Computed values

We ran r2SCAN+SOC on the neutral point defect V_Pd in cubic Zr6PdIn (space group Pm-3) (32-atom simulation cell) and found that its density of states within about 0.4 eV of the Fermi energy is 1.035 states/eV per atom.
When Ti5Ru6Sb (space group Immm) is calculated with GGA-PBEsol, the density of states within about 0.4 eV of the Fermi energy is 0.555 states/eV per atom, the G_VRH is 119.4 GPa, the E_Hill is 306.1 GPa, the Poisson's ratio νH in the Hill approximation is 0.282, the polycrystalline longitudinal sound velocity is 6.513 km/s and the S-wave velocity of the polycrystalline material is 3.588 km/s.
When NbPb2 (space group Fddd) is calculated with LAK, the density of states within about 0.4 eV of the Fermi energy is 0.517 states/eV per atom.
We ran GGA-PBEsol on the neutral point defect V_Ir (next to 8 Ir and 5 Si) in orthorhombic Ir3CoSi2 (space group Pmc21) (24-atom simulation cell) and found that its density of states within about 0.4 eV of the Fermi energy is 0.721 states/eV per atom, its DOS spin polarization near EF is -7.15 %, its total spin moment per cell is 1.565 μB and its maximum site-projected spin moment is 0.435 μB.
When the point defect In_Co in fluorite-type cobalt disilicide (space group Fm-3m) (1-in-16 replacement) is calculated with r²SCAN, the density of states within about 0.4 eV of the Fermi energy is 0.290 states/eV per atom.
When a neutral Zr vacancy (site 1 of 2) in Zr2Ta2WC5 (space group Cm) (30-atom cell) is calculated with r2SCAN+rVV10, the density of states within about 0.4 eV of the Fermi energy is 0.223 states/eV per atom.
We ran rVV10 on Se substituting for Te in V2Te (space group P4/nmm) (1 in 8) and found that its density of states within about 0.4 eV of the Fermi energy is 0.873 states/eV per atom.
We ran r2SCAN+SOC on the neutral point defect P_i in tetragonal BaPt2P2 (space group I4/mmm) (25-atom simulation cell) and found that its density of states within about 0.4 eV of the Fermi energy is 0.325 states/eV per atom.
We ran GGA-PBEsol on the neutral point defect V_P in trigonal In2GaP2As (space group P-3m1) (24-atom simulation cell) and found that its density of states within about 0.4 eV of the Fermi energy is 0.377 states/eV per atom.
When Ni4AlGe (space group Pmc21) is calculated with HSE, the density of states within about 0.4 eV of the Fermi energy is 0.292 states/eV per atom.
We ran HSE on the point defect Sr_La in orthorhombic La2IrRh3Ga4 (space group C222) (1-in-6 replacement) and found that its density of states within about 0.4 eV of the Fermi energy is 0.391 states/eV per atom.
When tetragonal Fe6Co4PdNi (space group P4mm) is calculated with HSE (remark: doubtful: the cell isn't fully relaxed), the density of states within about 0.4 eV of the Fermi energy is 0.282 states/eV per atom, the DOS spin polarization near EF is -17.67 % and the maximum site-projected spin moment is 3.527 μB.